Calculated properties

Calculations on tetragonal W₂CoPt₄Cu [P4/mmm] with DFT (PBEsol) yield a magnetic moment of 0.3 μB per atom.
Calculations on monoclinic Cs₄TiVF₁₀ [C2/m] (constrained to the Rb₄TiVF₁₀ lattice) with HSE12s yield a magnetic moment of 0.2 μB per atom.
Calculations on monoclinic CoAgRu₆ [P2/m] (constrained to the CoAgCu₆ lattice) with DFT (PBEsol) yield a magnetic moment of 0.1 μB per atom.
With hybrid DFT (HSE06), we obtain for hexagonal Mn₂SbN [P6̄m2] (remark: not the ground state) a magnetic moment of 2.4 μB per atom.
With DFT (PBEsol), we obtain for hexagonal EuCl₃ a magnetic moment of 1.5 μB per atom.
With BEEF-vdW, we obtain for tetragonal MnBeSe₂ [I4̄2d] (constrained to the MgBeSe₂ lattice) a magnetic moment of 1.2 μB per atom.
With WC, we obtain for MnTiF6 [Fm-3m] (-1.5% biaxial strain in the (111) plane) a magnetic moment of 0.6 μB per atom.
With PBEsol+SOC, we obtain for Mn₂AlB₂ MAB phase a magnetic moment of 0.1 μB per atom.
With DFT (LDA), we obtain for rhombohedral MgMn₂O₄ [R3m] (remark: not the ground state) a magnetic moment of 1.0 μB per atom. In the lab, MgMn2O4 (phase not stated) shows a saturation moment per atom of 0.029 μB (4.2 K, approximate).
With DFT (PBEsol), we obtain for tetragonal GdNi₂Ge₂ [I4/mmm] a magnetic moment of 1.4 μB per atom.
Calculations on rhombohedral Ta₂Fe₃Co [R3̄m] (ferromagnetic alignment) with MVS yield a magnetic moment of 1.4 μB per atom.
With AM05+SOC, we obtain for orthorhombic UWB₄ [Cmmm] (biaxially strained by +2% in the (001) plane) (remark: doubtful) a magnetic moment of 0.1 μB per atom.
With DFT (r2SCAN), we obtain for cubic Cs₂KVBr₆ [Fm3̄m] ((111)-layered antiferromagnetic order) a magnetic moment of 0.0 μB per atom.
Calculations on Pr2O2Se [P-3m1] with r2SCAN+SOC yield a magnetic moment of 0.8 μB per atom.
Calculations on orthorhombic ZnNi₅ [Cmmm] (constrained to the MgNi₅ lattice) with rVV10 yield a magnetic moment of 0.4 μB per atom.
Calculations on R-phase BiFeO₃ (applied [11̄00]–[112̄0] shear of +3.6%) with DFT (r2SCAN) yield a magnetic moment of 0.0 μB per atom. Experiment gives BiFeO3 (perovskite) a saturation moment per atom of 0.01 μB (in a saturating field, 5 K, weak ferromagnetism of canted antiferromagnet, epitaxial film, SQUID magnetometry).
Calculations on cubic LiLuNiSi [F4̄3m] (constrained to the LiScNiSi lattice) with DFT (PBEsol) yield a magnetic moment of 0.0 μB per atom.
With PBEsol+U, we obtain for cubic K₂NaUI₆ [Fm3̄m] a magnetic moment of 0.3 μB per atom.
Calculations on orthorhombic Rb₂NaFeBr₆ [Immm] (ferromagnetic alignment) with hybrid DFT (HSE06) yield a magnetic moment of 0.5 μB per atom.
With SOGGA, we obtain for tetragonal Hf₃FeIr₂ [P4/mmm] (biaxially strained by -2.4% in the (001) plane) (remark: doubtful) a magnetic moment of 0.1 μB per atom.
With AM05, we obtain for tetragonal MnNi₅Ga₄ [P4/mmm] (pressure: 10 GPa) a magnetic moment of 0.4 μB per atom.
With SCAN, we obtain for tetragonal ZrTa₂Fe₃ [P4/mmm] (biaxially strained by +1.2% in the (001) plane) a magnetic moment of 0.4 μB per atom.
Calculations on rhombohedral ScFeO₃ [R3̄c] with SOGGA yield a magnetic moment of 0.2 μB per atom.
Calculations on cubic CoIn₂ [Fm3̄m] (constrained to the PdIn₂ lattice) with hybrid DFT (HSE06) yield a magnetic moment of 0.6 μB per atom.
Calculations on Mn6Bi2P [P-62m] (spins alternating (0001) planes) with DFT (r2SCAN) yield a magnetic moment of 0.3 μB per atom.
With hybrid DFT (HSE06), we obtain for monoclinic Na₄Co₇O₁₆ [P2₁] a magnetic moment of 0.4 μB per atom.
Calculations on monoclinic Co₂CuIn₄ [C2/m] (constrained to the Co₂CuAl₄ lattice) with DFT (r2SCAN) yield a magnetic moment of 0.3 μB per atom.
Calculations on cubic LuVF₆ [Fm3̄m] with DFT (PBEsol) yield a magnetic moment of 0.2 μB per atom.
With DFT (LDA), we obtain for cubic VPd₇ [Fm3̄m] a magnetic moment of 0.1 μB per atom.
Calculations on cubic WAgCoCu [F4̄3m] with DFT (PBEsol) (remark: doubtful) yield a magnetic moment of 0.2 μB per atom.
With DFT (r2SCAN), we obtain for tetragonal CdMnOS [P4/nmm] (remark: not the ground state) a magnetic moment of 1.2 μB per atom.
Calculations on hexagonal CrS [P6₃/mmc] with DFT (r2SCAN) (remark: not the ground state) yield a magnetic moment of 2.0 μB per atom.